## Cd7HgS7Se [R3m], neutral S vacancy (site 1 of 7), 48-atom cell, from the pure elements
DFT-LDA results
remark: doubtful: it includes the strain energy of another functional's geometry
formation energy E_f: 3.2 eV

## WCo3Al2 [P4/mmm], (101) surface, 7.9 Å film
HSE06 hybrid DFT results
D(E) averaged from about 0.2 eV below to about 0.2 eV above E_F: 0.264 states/eV per atom

## ScAsSe(001) surface [Pnma], 13.6 Å thin film
DFT-LDA results
ionisation energy: 4.9 eV

## Ni3Co2(0001) surface [R-3m], 10.0 Å thin film
r2SCAN+rVV10 results
D(E) averaged from about 0.2 eV below to about 0.2 eV above E_F: 0.943 states/eV per atom
DOS spin polarization near E_F: -69.38 %
largest atomic spin magnetic moment: 1.951 μB

## BiSrK(10-10) surface [P63/mmc], 5.1 Å thin film
HSE06 hybrid DFT results
theoretical electronic band gap: 0.0 eV

## RhRb4O5 [I4]
DFT (PBEsol) results
theoretical largest gap near E_F: 0.504 eV
theoretical highest occupied to lowest unoccupied eigenvalue gap: 0.504 eV

## gamma-gallium selenide, Zn-for-Se substitution (Zn_Se) (site 2 of 2), 1 of 14 replaced
HSE06+D3(BJ) results
theoretical highest occupied to lowest unoccupied eigenvalue gap: 0.770 eV
net spin magnetisation per cell: 2 μB
largest atomic spin magnetic moment: 0.221 μB

## Sn3ZnAg4Sr2 [P-4m2], neutral missing Ag atom (v_Ag) (site 2 of 3), 30-site supercell
HSE06 hybrid DFT results
D(E) averaged from about 0.4 eV below to about 0.4 eV above E_F: 0.404 states/eV per atom

## Hf2ScBa3O9 [P-3m1], Zr-for-Hf substitution (Zr_Hf), 1 of 4 replaced
r2SCAN meta-GGA results
substitution energy E_sub: 0.3 eV

## MgPd2Ga [P4/mmm]
HSE06 hybrid DFT results
remark: doubtful
D(E) averaged from about 0.4 eV below to about 0.4 eV above E_F: 0.287 states/eV per atom

## InMnF3 [C2/m]
LDA+U results
remark: not the ground state
largest atomic spin magnetic moment: 4.674 μB

## Pb6S3Se2Te [P-3m1], neutral Te-on-Se antisite defect (Te_Se), vs. pure elements, 36 atoms/cell
DFT-LDA results
formation energy E_f: 0.5 eV

## Ga4BiTa7C4 [P-6m2], intermediate pair
DFT (PBEsol) results
remark: doubtful
energy change ΔE on forming the pair from isolated defects: -0.627 eV

## Nb4TaGe3(101) surface [I4/mcm], 9.1 Å thin film
HSE06 hybrid DFT results
theoretical electronic band gap: 0.0 eV

## ZrCuAu2Te4 [Fmm2]
HSE06 hybrid DFT results
theoretical electronic band gap: 0.0 eV

## Te [Pm-3m], (001) surface, 9.7 Å film
DFT (PBEsol) results
remark: doubtful
D(E) averaged from about 0.2 eV below to about 0.2 eV above E_F: 0.719 states/eV per atom